{"formula": "rhombohedral Al5As4Sb", "sg": "#160", "xc": "DFT-PBE", "effective mass of electrons [m0]": 0.10}
{"formula": "rhombohedral Li2NbBiO6", "sg": "#146", "xc": "DFT-PBE", "effective mass of electrons [m0]": 0.64}
{"formula": "rhombohedral BaFe2ZrO6", "sg": "#146", "xc": "DFT-PBEsol", "remark": "doubtful", "effective mass of electrons [m0]": 6.01}
{"formula": "orthorhombic TiTeO4", "sg": "#65", "case": "on the lattice of HfTeO4", "xc": "DFT-PBE", "effective mass of electrons [m0]": 0.49}
{"formula": "germanium(II) sulfide", "case": "two-dimensional crystal", "xc": "DFT-PBEsol", "effective mass of electrons [m0]": 0.17}
{"formula": "rhombohedral ReLi2Cl6", "sg": "#148", "xc": "DFT-PBEsol", "remark": "not the ground state; doubtful", "effective mass of electrons [m0]": 1.98}
{"formula": "trigonal Y3AlIn2N6", "sg": "#157", "xc": "DFT-PBE", "effective mass of electrons [m0]": 0.17}
{"formula": "monoclinic HfZr3O8", "sg": "#3", "xc": "SCAN", "effective mass of electrons [m0]": 1.54}
{"formula": "tetragonal PbTi2SnO6", "sg": "#123", "xc": "PBE+U", "remark": "doubtful", "effective mass of electrons [m0]": 0.72}
{"formula": "monoclinic In2GeSiO7", "sg": "#8", "xc": "PBE+D3(BJ)", "effective mass of electrons [m0]": 0.30}
{"formula": "SnSi6C7", "sg": "R3m", "xc": "DFT-PBE", "effective mass of electrons [m0]": 0.43}
{"formula": "monoclinic YLuTa2O8", "sg": "#3", "case": "+1.2% biaxial strain in the (010) plane", "xc": "DFT-r2SCAN", "effective mass of electrons [m0]": 1.90}